First-principles data

| Formula | Symmetry | Case | Theory | Remark | Result |
|---|---|---|---|---|---|
| TaNb2SiC4 | P3m1 | neutral vacant Ta site, 32-atom host supercell | DFT-r2SCAN | - | density of states within about 0.4 eV of the Fermi level 0.372 states/eV per atom |
| Ta3Nb2Mo2P7 | P3m1 | Zr at the Nb position (site 2 of 2), substitution level 1/6 | DFT-HSE06 | - | density of states within about 0.4 eV of the Fermi level 0.252 states/eV per atom |
| ScHfZr2N | P2/m | W at the Zr position, substitution level 1/12 | DFT-HSE06 | - | density of states within about 0.4 eV of the Fermi level 0.682 states/eV per atom |
| L10 VRh | - | Ag at the vanadium position, substitution level 1/16 | r2SCAN+SOC | - | density of states within about 0.4 eV of the Fermi level 1.039 states/eV per atom |
| ZrRh2Cu | P4/mmm | neutral vacant Zr site, 32-atom host supercell | DFT-HSE06 | - | density of states within about 0.4 eV of the Fermi level 0.619 states/eV per atom |
| Ga2Al2N3As | Cm | neutral vacant Ga site (site 4 of 4), 32-atom host supercell | DFT-HSE06 | - | density of states within about 0.4 eV of the Fermi level 0.029 states/eV per atom |
| tetragonal diplatinum silicide | - | Zr at the Pt position, substitution level 1/16 | SOGGA11 | - | density of states within about 0.4 eV of the Fermi level 0.425 states/eV per atom |
| Ti3W | Cmcm | neutral W-on-Ti antisite (14-fold site), 32-atom cell | r2SCAN+rVV10 | - | density of states within about 0.4 eV of the Fermi level 1.364 states/eV per atom |
| Mg2Sc3Ni3 | P63/mcm | - | DFT-r2SCAN | - | density of states within about 0.4 eV of the Fermi level 0.756 states/eV per atom |
| TiNb15 | Pm-3m | neutral Nb vacancy (site 1 of 4), 32-atom cell | r2SCAN+SOC | - | density of states within about 0.4 eV of the Fermi level 1.259 states/eV per atom |
| LaCoC2 | Amm2 | Ni at the Co position, substitution level 1/8 | r2SCAN+rVV10 | - | density of states within about 0.4 eV of the Fermi level 0.349 states/eV per atom |
| YCo2AlC | Cmcm | Cu at the Co position, substitution level 1/12 | BEEF-vdW | - | density of states within about 0.4 eV of the Fermi level 0.573 states/eV per atom |
| Ti7As2S2 | Imm2 | - | DFT-r2SCAN | - | density of states within about 0.4 eV of the Fermi level 0.619 states/eV per atom |
| FeAlSi | I4mm | neutral Fe-on-Si antisite, 27-atom host supercell | HSE12s | - | density of states within about 0.4 eV of the Fermi level 0.223 states/eV per atom; spin polarisation near the Fermi level -13.60 %; net spin moment of the cell 15.07 μB; largest spin moment on one atom 3.161 μB |
| Au4AgZn2Al | R-3m | - | r2SCAN+SOC | - | density of states within about 0.4 eV of the Fermi level 0.253 states/eV per atom |
| NbAu2 | I4/mmm | Zr at the Nb position, substitution level 1/9 | DFT-r2SCAN | - | density of states within about 0.4 eV of the Fermi level 0.635 states/eV per atom |
| MgSc4RuGa2 | R-3m | neutral Ga-on-Ru antisite, 32-atom host supercell | vdW-DF-cx | - | density of states within about 0.4 eV of the Fermi level 0.457 states/eV per atom |
| ScZr2InN | P4/mmm | - | DFT-HSE06 | - | density of states within about 0.4 eV of the Fermi level 0.515 states/eV per atom |
| Pt3Ni5 | C2/m | Pb substituting for Pt (site 2 of 2), 1 in 9 | DFT-HSE06 | doubtful: the run may have ended in a false, metastable or unconverged electronic or spin state | density of states within about 0.4 eV of the Fermi level 0.299 states/eV per atom; spin polarisation near the Fermi level -19.67 %; net spin moment of the cell 16.9 μB; largest spin moment on one atom 1.224 μB |
| MgPd3Au12 | P4/mmm | Pt substituting for Pd (site 2 of 2), 1 in 6 | r2SCAN+SOC | - | density of states within about 0.4 eV of the Fermi level 0.322 states/eV per atom |
| Sr2Ag3InGa4 | P-4m2 | - | r2SCAN+SOC | - | density of states within about 0.4 eV of the Fermi level 0.440 states/eV per atom |
| potassium nitride | P63/mcm | S at the N position, substitution level 1/6 | DFT-r2SCAN | - | density of states within about 0.4 eV of the Fermi level 0.779 states/eV per atom |
| Mg14InSn | P4/mmm | neutral vacant Mg site (site 3 of 5), 32-atom host supercell | HSEsol | - | density of states within about 0.4 eV of the Fermi level 0.355 states/eV per atom |
| Cr3Si-type Mo3Sn | - | - | r2SCAN+D3(BJ)-ATM | - | density of states within about 0.4 eV of the Fermi level 0.559 states/eV per atom |
| PtIn2 | Fm-3m | Cu at the In position, substitution level 1/16 | DFT-r2SCAN | - | density of states within about 0.4 eV of the Fermi level 0.380 states/eV per atom |
| B20 nickel monosilicide | - | Rh at the Si position, substitution level 1/16 | WC | - | density of states within about 0.4 eV of the Fermi level 0.346 states/eV per atom |
| Mg3Pt3Al2 | P63/mcm | - | optB88-vdW | - | density of states within about 0.4 eV of the Fermi level 0.360 states/eV per atom |
| La3YSc4Pt8 | I4/mmm | - | DFT-r2SCAN | - | density of states within about 0.4 eV of the Fermi level 0.669 states/eV per atom |
| Ti2Sn | Cmcm | In substituting for Sn, 1 in 12 | DFT-r2SCAN | - | density of states within about 0.4 eV of the Fermi level 1.030 states/eV per atom |
| Ni6In2C | Fm-3m | neutral vacant C site, 36-atom host supercell | optB88-vdW | - | density of states within about 0.4 eV of the Fermi level 0.503 states/eV per atom |
| Fe6B2Si | Immm | Mn substituting for Fe (10-fold site), 1 in 24 | DFT-HSE06 | - | density of states within about 0.4 eV of the Fermi level 0.308 states/eV per atom; spin polarisation near the Fermi level -31.74 %; net spin moment of the cell 64.68 μB; largest spin moment on one atom 3.475 μB |
| ScNi3Ga2 | P63/mmc | - | DFT-HSE06 | - | density of states within about 0.4 eV of the Fermi level 0.341 states/eV per atom |